First-principles data

With RPBE on r2SCAN+rVV10 geometries, we obtain for one Ni atom on free-standing graphene with a Stone-Wales defect (remark: the same calculation in r2SCAN+rVV10 missed its lab check) a binding energy at the most stable site, relative to the free atom (positive = bound) of 1.24 eV, a relative energy of the permeation transition state (reference: isolated atom) of 2.00 eV, an energy at the most stable site relative to an adatom on the pristine sheet of -0.48 eV and a ΔE_TS for passing through the sheet (ref. adatom on pristine sheet) of 2.76 eV.

With rev-vdW-DF2 on r2SCAN+rVV10 geometries, we obtain for lone Fe atom on a substrate-free pristine 1T-PtSe2 single layer (remark: the same calculation in r2SCAN+rVV10 missed its lab check) a binding energy at the most stable site, relative to the free atom (positive = bound) of 2.99 eV.

Calculations on Rh adatom on a free-standing h-BN monolayer with a 21.8° 5-7 grain boundary with B-B bonds with rev-vdW-DF2 on r2SCAN+rVV10 geometries (remark: the same calculation in r2SCAN+rVV10 missed its lab check) yield a binding energy at the most stable site, relative to the free atom (positive = bound) of 2.72 eV, a relative energy of the permeation transition state (reference: isolated atom) of 0.35 eV, an energy at the most stable site relative to an adatom on the pristine sheet of -1.39 eV and a ΔE_TS for passing through the sheet (ref. adatom on pristine sheet) of 1.67 eV.

With RPBE on rescaled r2SCAN geometries, we obtain for the H-H pair (interstitial H) in Ru (space group P63/mmc) (96-site supercell, 4.70 Å apart, sharing no host neighbours, each H beside 6 Ru) (remark: not checked against measurements) a binding energy (positive for attraction) of -0.004 eV.